First-principles data

Crystal & Symmetry & Case & Theory & Remark & Result \\
\hline
polar orthorhombic HfO₂ & Pca2₁ & Ti_Hf–Zr_Hf center, charge -1, spin 1/2, about C1 symmetry, nucleus: O with 1 Ti at 2.03 Å, 1 Hf at 2.11 Å and 1 Zr at 2.11 Å, 2.03 Å from the atom with the most spin & DD-PBE0 on HSE06 geometries & the electron may be partly the host's own & isotropic part of the ¹⁷O hyperfine tensor 3.74 MHz; uniaxial hyperfine constant b of the oxygen-17 nucleus (A∥ = a + 2b) -1.60 MHz; CQ(¹⁷O) 1.88 MHz; local spin population from Voronoi analysis 0.012 electrons \\
•N≡Ga2Al dangling bond with an added F, near the interface of SiO₂ on polar-face Al₀.₂₅Ga₀.₇₅N & - & 1.1 Å deep in Al₀.₂₅Ga₀.₇₅N, interface 2, N-face (000-1) Al₀.₂₅Ga₀.₇₅N/SiO₂ & HISS & one site in one model; a lower structure may be missing; the passivant doesn't stay bonded at the defect; the defect moves or rebonds away from this site; the same calculation in HSE06 missed its lab check & trap energy ET − EV for the 0/-1 transition, with respect to the Al₀.₂₅Ga₀.₇₅N valence band 2.43 eV; trap energy ET − EV for the -1/-2 transition, with respect to the Al₀.₂₅Ga₀.₇₅N valence band 2.79 eV \\